Calculated properties

intermetallic ScNbTc (No. 129) by r²SCAN+rVV10 → heat of formation -0.30 eV atom⁻¹